Simulation summary

Ag2AuSr2 (C2/m, No. 12) / r2SCAN / plasma energy: 3.42 eV / Fermi-surface rms average of vF: 5.30 ×10⁵ m/s / bulk resistivity × electron mean free path: 24.6 ×10⁻¹⁶ Ω m² / minimum plasma energy ħω_p: 3.04 eV / ħω_p (max): 3.78 eV / product of bulk resistivity and mean free path (ρ0λ) along the optimal axis: 22.0 ×10⁻¹⁶ Ω m²
P2S6SbTl (P21, No. 4) / r²SCAN+rVV10 / shear modulus G: 10.9 GPa / modulus of elasticity: 27.9 GPa / Poisson coefficient: 0.28 / ρ_calc: 3.98 g/cm^3 / K: 21.0 GPa / universal anisotropy index (5G_V/GR + KV/KR − 6): 1.2
BaO8RhS2 (P-1, No. 2) / HSE06 / theoretical band gap Eg: 3.5 eV
MnSiF6·6H2O (P-3, No. 147) / r²SCAN+U+rVV10 / E_form: -1.8 eV per atom
MgNiPd2 (P4/mmm, No. 123) / r2SCAN / L*: 82 / colour parameter a*: 4 / b*: 4 / C* (CIELAB color): 6
Li2Mg2TeO6 (C2/m) / r2SCAN / hole mass mh at 6 degrees from [101]: 1.4 mₑ / effective hole mass parallel to b: 3.3 mₑ / hole mass mh at 8 degrees from [10−1]: 9.4 mₑ
Ti(TeO3)2 (P21/c) / r2SCAN / energy above the convex hull: 25 meV/atom / cohesive energy of the solid: 4.73 eV per atom / ρ_calc: 4.80 g/cm^3 / ΔEf with SOC: -1.795 eV per atom
spinel Cu2GeO4 (I41/amd) / r2SCAN / number of electrons in occupied 2p states per O atom: 5.1 / band center ε_2p − E_VBM of occupied O states: -3.64 eV
Au3CuZn2 (Cmmm, No. 65) / r2SCAN / wavelength of the reflectance dip: 460 nm / dip reflectivity R_dip: 50 %
BaCs2Se4Th (P2/m, No. 10) / r²SCAN+rVV10 / barium electric field gradient (Vzz): 7.59 ×10²¹ V/m² / Ba-site field-gradient asymmetry parameter: 0.80 / size of the Ba NMR quadrupolar coupling CQ: 43.3 MHz / highest pure quadrupole resonance frequency of barium: 23.8 MHz / thorium electric field gradient (Vzz): 19.6 ×10²¹ V/m² / Th-site field-gradient asymmetry parameter: 0.92
Bi2Cu2InO4Te2 (I4/mmm, No. 139) / r²SCAN+rVV10 / plasma energy: 2.72 eV / Fermi-surface rms average of vF: 5.49 ×10⁵ m/s / bulk resistivity × electron mean free path: 38.2 ×10⁻¹⁶ Ω m² / minimum plasma energy ħω_p: 0.50 eV / ħω_p (max): 3.31 eV / product of bulk resistivity and mean free path (ρ0λ) along the optimal axis: 26.0 ×10⁻¹⁶ Ω m²
Cs4O19S4V2 (P-1, No. 2) / HSE06 / theoretical band gap Eg: 3.4 eV